First-principles data

CrRh6Ga in P4/mmm, #123 by r2SCAN -> largest spin moment within a sphere 2.29 μB